Compound & System & Theory & Remark & Result \\
\hline
elementary step CH3C(C)(CH3)NH2* + * → CH3C(C)CH3* + NH2* on Ru(0001) & - & harmonic transition-state theory on r2SCAN+rVV10//rev-vdW-DF2 & the same calculation in rev-vdW-DF2 missed its lab check on barriers & log10 of the forward rate constant in s⁻¹ (200 °C) 3.6; log10 of the forward rate constant in s⁻¹ (300 °C) 5.4; log10 of the forward rate constant in s⁻¹ (400 °C) 6.6; log10 of the backward rate constant in s⁻¹ (300 °C, per site at unit coverages) 0.1 \\
dissociation step Al(CH3CH(CH2)CH3)Cl2_ads → Al(CH3CH(CH2)CH3)Cl_ads + Cl_ads at the Al-terminated (110) facet of Al3Ti & - & harmonic transition-state theory on RPBE//rev-vdW-DF2 & - & log10 of the forward rate constant in s⁻¹ (200 °C) 11.0; log10 of the forward rate constant in s⁻¹ (300 °C) 11.3; log10 of the forward rate constant in s⁻¹ (400 °C) 11.5; log10 of the backward rate constant in s⁻¹ (300 °C, per site at unit coverages) 11.3; log10 of the reaction probability per collision from the gas (300 °C) -0.5 \\
surface reaction NH2* + O* ⟶ NH* + OH* on the Ni/Si-terminated NiSi(111) slab & - & harmonic transition-state theory on r2SCAN+rVV10//rev-vdW-DF2 & the same calculation in rev-vdW-DF2 missed its lab check on barriers; no saddle was found on the path & log10 of the forward rate constant in s⁻¹ (200 °C, per site at unit coverages) 4.7; log10 of the forward rate constant in s⁻¹ (300 °C, per site at unit coverages) 6.0; log10 of the forward rate constant in s⁻¹ (400 °C, per site at unit coverages) 6.9; log10 of the backward rate constant in s⁻¹ (300 °C, per site at unit coverages) 8.9 \\
CF3CO* → CF2CO* + F* on Ir(211) & - & harmonic transition-state theory on optB88-vdW//rev-vdW-DF2 & the same calculation in rev-vdW-DF2 missed its lab check on barriers & log10 of the forward rate constant in s⁻¹ (200 °C) 1.7; log10 of the forward rate constant in s⁻¹ (300 °C) 3.7; log10 of the forward rate constant in s⁻¹ (400 °C) 5.2; log10 of the backward rate constant in s⁻¹ (300 °C, per site at unit coverages) 2.9 \\
the reaction TiF* → Ti* + F* on Si-terminated C54-TiSi2(111) precovered with 8.8 Si per nm² & 1.36 nm² cell & harmonic transition-state theory on r2SCAN+rVV10//rev-vdW-DF2 & the same calculation in rev-vdW-DF2 missed its lab check on clean surfaces' barriers; the surface itself rearranges; no saddle was found on the path & log10 of the forward rate constant in s⁻¹ (200 °C) 3.6; log10 of the forward rate constant in s⁻¹ (300 °C) 5.3; log10 of the forward rate constant in s⁻¹ (400 °C) 6.5; log10 of the backward rate constant in s⁻¹ (300 °C, per site at unit coverages) 11.3 \\
H–I bond cleavage in adsorbed HI, leaving H* and I*, on CoSi(100) with mixed Co/Si termination & - & harmonic transition-state theory on optB88-vdW//rev-vdW-DF2 & the same calculation in rev-vdW-DF2 missed its lab check on barriers; the saddle is mainly another motion than the bond's breaking & log10 of the forward rate constant in s⁻¹ (200 °C) 11.7; log10 of the forward rate constant in s⁻¹ (300 °C) 11.7; log10 of the forward rate constant in s⁻¹ (400 °C) 11.8; log10 of the backward rate constant in s⁻¹ (300 °C, per site at unit coverages) 3.3; log10 of the reaction probability per collision from the gas (300 °C) 0.0 \\
SiHCl* → SiCl* + H* on Cu(111) & - & harmonic transition-state theory on RPBE//rev-vdW-DF2 & - & log10 of the forward rate constant in s⁻¹ (200 °C) 10.7; log10 of the forward rate constant in s⁻¹ (300 °C) 11.0; log10 of the forward rate constant in s⁻¹ (400 °C) 11.3; log10 of the backward rate constant in s⁻¹ (300 °C, per site at unit coverages) 10.4 \\
the reaction Al(iPr-amd)(C2H5)* → Al(C2H5)* + iPr-amd* on Al/Co-terminated CoAl(110) & iPr-amd: N,N'-diisopropylacetamidinate & harmonic transition-state theory on rev-vdW-DF2 & this method missed its lab check on barriers & log10 of the forward rate constant in s⁻¹ (200 °C) 6.8; log10 of the forward rate constant in s⁻¹ (300 °C) 7.5; log10 of the forward rate constant in s⁻¹ (400 °C) 8.0; log10 of the backward rate constant in s⁻¹ (300 °C, per site at unit coverages) 7.3 \\
the reaction Rh(CH2CHCHCH2)(Cp)* → Rh(CH2CHCCH2)(Cp)* + H* on Rh(211) & - & harmonic transition-state theory on rev-vdW-DF2 & this method missed its lab check on barriers & log10 of the forward rate constant in s⁻¹ (200 °C) 3.9; log10 of the forward rate constant in s⁻¹ (300 °C) 5.4; log10 of the forward rate constant in s⁻¹ (400 °C) 6.5; log10 of the backward rate constant in s⁻¹ (300 °C, per site at unit coverages) -1.9; log10 of the reaction probability per collision from the gas (300 °C) 0.0 \\
the reaction SiF3I* → SiF2I* + F* on Si-terminated tetragonal WSi2(112) & - & harmonic transition-state theory on r2SCAN+rVV10//rev-vdW-DF2 & the same calculation in rev-vdW-DF2 missed its lab check on barriers & log10 of the forward rate constant in s⁻¹ (200 °C) 3.1; log10 of the forward rate constant in s⁻¹ (300 °C) 4.8; log10 of the forward rate constant in s⁻¹ (400 °C) 5.9; log10 of the backward rate constant in s⁻¹ (300 °C, per site at unit coverages) -6.1; log10 of the reaction probability per collision from the gas (300 °C) -8.3 \\
Mo(OH)* → MoO* + H* on Mo(321) & - & harmonic transition-state theory on optB88-vdW//rev-vdW-DF2 & the same calculation in rev-vdW-DF2 missed its lab check on barriers & log10 of the forward rate constant in s⁻¹ (200 °C) 5.0; log10 of the forward rate constant in s⁻¹ (300 °C) 6.4; log10 of the forward rate constant in s⁻¹ (400 °C) 7.4; log10 of the backward rate constant in s⁻¹ (300 °C, per site at unit coverages) -4.7 \\
cyclo[CH(SiCl)CHCHCHCH]* → cyclo[CH(Si)CHCHCHCH]* + Cl* on Ru/Si-terminated CsCl-type RuSi(110) & - & harmonic transition-state theory on RPBE//rev-vdW-DF2 & - & log10 of the forward rate constant in s⁻¹ (200 °C) 0.7; log10 of the forward rate constant in s⁻¹ (300 °C) 2.8; log10 of the forward rate constant in s⁻¹ (400 °C) 4.2; log10 of the backward rate constant in s⁻¹ (300 °C, per site at unit coverages) 11.9 \\
dissociation of adsorbed SiH2F into adsorbed SiHF and H on Mo/Si-terminated tetragonal MoSi2(110) & - & harmonic transition-state theory on RPBE//rev-vdW-DF2 & - & log10 of the forward rate constant in s⁻¹ (200 °C) 9.6; log10 of the forward rate constant in s⁻¹ (300 °C) 10.2; log10 of the forward rate constant in s⁻¹ (400 °C) 10.7; log10 of the backward rate constant in s⁻¹ (300 °C, per site at unit coverages) 9.4 \\
Ti(HI)(NH)* fragmentation step giving Ti(NH)* + HI* on a TiN(100) slab with an N/Ti mixed termination & - & harmonic transition-state theory on rev-vdW-DF2 & this method missed its lab check on barriers & log10 of the forward rate constant in s⁻¹ (200 °C) 8.1; log10 of the forward rate constant in s⁻¹ (300 °C) 9.0; log10 of the forward rate constant in s⁻¹ (400 °C) 9.5; log10 of the backward rate constant in s⁻¹ (300 °C, per site at unit coverages) 12.9 \\
reaction H2* → 2 H* on Al-terminated RuAl(100) precovered with 1.9 tmm per nm² & 1.07 nm² cell, tmm: trimethylenemethane & harmonic transition-state theory on optB88-vdW//rev-vdW-DF2 & the same calculation in rev-vdW-DF2 missed its lab check on clean surfaces' barriers & log10 of the forward rate constant in s⁻¹ (200 °C) 1.6; log10 of the forward rate constant in s⁻¹ (300 °C) 3.1; log10 of the forward rate constant in s⁻¹ (400 °C) 4.0; log10 of the backward rate constant in s⁻¹ (300 °C, per site at unit coverages) 2.2; log10 of the reaction probability per collision from the gas (300 °C, if the layer doesn't block it) -8.5 \\
Pt(CH3)2* + H* -> Pt(CH3)* + CH4* on Pt (111) & - & harmonic transition-state theory on r2SCAN+rVV10//rev-vdW-DF2 & the same calculation in rev-vdW-DF2 missed its lab check on barriers & log10 of the forward rate constant in s⁻¹ (200 °C, per site at unit coverages) 2.7; log10 of the forward rate constant in s⁻¹ (300 °C, per site at unit coverages) 4.5; log10 of the forward rate constant in s⁻¹ (400 °C, per site at unit coverages) 5.7; log10 of the backward rate constant in s⁻¹ (300 °C, per site at unit coverages) 4.8 \\